Q: What does ωB97M-V//ωB97X-D3(BJ) give for the gas-phase dissociative ionization e⁻ + SeCl(NHtBu) → Se(NHtBu) + Cl⁺ + 2 e⁻ (remark: not checked against measurements)?
A: The thermodynamic energy threshold E_thr at 0 K is 15.53 eV.

Task: estimate the B2GP-PLYP-D3(BJ)//ωB97X-D3(BJ) result for the gas-phase dissociative electron attachment e⁻ + SbMe2(NEt2) → SbMe2⁻ + NEt2 (remark: not checked against measurements).
Answer: thermodynamic energy threshold E_thr at 0 K 1.42 eV

Task: estimate the CCSD(T)//ωB97X-D3(BJ) result for ion-pair production in the gas phase (e + TaFCl4 → TaCl4⁺ + F⁻ + e) (remark: not checked against measurements).
Answer: thermodynamic energy threshold E_thr at 0 K 9.15 eV

Task: estimate the ωB97M-V//ωB97X-D3(BJ) result for the gas-phase ion-pair formation e⁻ + Cu(nacnac)(N2) → Cu(N2)⁻ + nacnac⁺ (rearranged) + e⁻ (nacnac: N,N'-dimethyl-2,4-pentanediiminato) (remark: not checked against measurements).
Answer: thermodynamic energy threshold E_thr at 0 K 7.23 eV

Task: estimate the B2GP-PLYP-D3(BJ)//ωB97X-D3(BJ) result for the gas-phase dissociative ionization e⁻ + YH(tBu)2 → Y(tBu)2⁺ (rearranged) + H + 2 e⁻ (remark: not checked against measurements).
Answer: thermodynamic energy threshold E_thr at 0 K 7.85 eV

Task: estimate the B2GP-PLYP-D3(BJ)//ωB97X-D3(BJ) result for the gas-phase dissociative electron attachment e⁻ + Se(NEt2)(OH) → Se(OH)⁻ + NEt2 (remark: not checked against measurements).
Answer: thermodynamic energy threshold E_thr at 0 K 0.54 eV

Q: What does B2GP-PLYP-D3(BJ)//ωB97X-D3(BJ) give for the gas-phase dissociative ionization e⁻ + IrCp(CO)(thf) → IrCp(CO) + THF⁺ + 2 e⁻ (thf: tetrahydrofuran) (remark: not checked against measurements; a ground state's spin is unsure)?
A: The thermodynamic energy threshold E_thr at 0 K is 10.72 eV.

Q: What does r2SCAN-D4//ωB97X-D3(BJ) give for the gas-phase ion-pair formation e⁻ + MnCp(CO)2(N2) → MnCp(CO)(N2)⁻ + CO⁺ + e⁻ (remark: not checked against measurements; the double hybrid and the other functionals disagree)?
A: The thermodynamic energy threshold E_thr at 0 K is 14.73 eV.